Calculated properties

crystal	space group	system	functional	remark	principal ¹⁷O hyperfine value (smallest in size) [MHz]	principal ¹⁷O hyperfine value (middle in size) [MHz]	principal ¹⁷O hyperfine value (largest in size) [MHz]	core-polarization part of the isotropic ¹⁷O hyperfine coupling [MHz]
rock-salt magnesium oxide	-	N-Ti pair (N_O–Ti_Mg), charge -1, spin 1, about C2 symmetry, nucleus: O with 5 Mg at 2.03 to 2.14 Å and 1 Ti at 2.19 Å, 2.19 Å from the atom with the most spin, mean of 2 alike	HSE06	-	1.84	-2.13	3.13	0.88
ordered Hf0.5Zr0.5O2	Pc	W-H pair (W_Hf–H_i), polar orthorhombic phase, Hf and Zr in alternate (001) planes, charge 0, spin 1/2, about C1 symmetry, nucleus: O with 1 W at 2.05 Å, 1 H at 2.06 Å, 1 Hf at 2.09 Å and 1 Zr at 2.21 Å, 2.05 Å from the atom with the most spin	HSE06	-	7.99	-9.68	10.9	2.78
monoclinic zirconia	P2_1/c	Co atom occupying a Zr lattice site (Co_Zr), charge +2, spin 5/2, about C1 symmetry, nucleus: O with 1 Co at 1.92 Å and 3 Zr at 2.21 to 2.40 Å, 1.92 Å from the atom with the most spin	HSE06	a lower, rearranged state exists; the ground state is unsure	-0.36	-4.74	-7.15	1.59
monoclinic hafnium oxide	P2_1/c	La-Zr pair (La_Hf–Zr_Hf), charge +2, spin 3/2, about C1 symmetry, nucleus: O with 2 Hf at 2.05 to 2.11 Å, 1 O at 2.10 Å and 1 La at 2.34 Å, 6.03 Å from the atom with the most spin	HSE06	-	7.45	7.94	-73.1	23.1